Calculated properties

Task: estimate the r²SCAN ΔSCF on r²SCAN+rVV10 geometries result for a surface Zn atom (bonded to 4 O; 1.6 Å below the adsorbate-free surface's top heavy atom) beside reacted Ta(NMe2)5 (split into C8H24N4Ta (on Ga and O) and C2H6N (on Ga)) on bare amorphous InGaZnO4 (coverage 0.86 per nm²) (remark: its lab check passed, but had no case like this; one small patch, and a learned potential made the glass; its calibration, in a metal, may not carry over; other products may be lower).
Answer: Zn 2p3/2 XPS binding energy referred to the vacuum level of the surface before adsorption and calibrated to a single measured peak 1027.04 eV

Task: estimate the PBEsol ΔSCF on r²SCAN+rVV10 geometries result for a surface Zn atom (bonded to 3 O, and to F of the adsorbate; 1.5 Å below the adsorbate-free surface's top heavy atom) beside the adsorbed product of the step O-H* + WF6 → O-WF5* + HF on (0001) face of wurtzite-structure ZnO after hydroxylation, carrying 5.6 OH bridges per nm² (adsorbed at an areal density of 0.92/nm²) (remark: its lab check passed, but had no case like this; the slab has an unscreened polarization field; the slab's own field lowers the top's lines by roughly 0.2 eV against the substrate's; its calibration, in a metal, may not carry over; the product may have lower forms).
Answer: Zn 2p3/2 XPS binding energy referred to the vacuum level of the surface before adsorption and calibrated to a single measured peak 1024.18 eV